Simulation summary

We ran RPBE+D3 on AlIn2GaPAs3 (Pm) (remark: doubtful: it includes the strain energy of another functional's geometry) and found that its ΔEf is -0.3 eV per atom.
We ran r2SCAN meta-GGA on a (110) slab of IrNiGeSi (Pmm2) (6.8-Å-thick slab) and found that its mean nearest-neighbor separation is 2.374 Å, its slab thickness d between the centres of the outermost atoms is 4.729 Å and its minimum nearest-neighbour distance is 2.275 Å.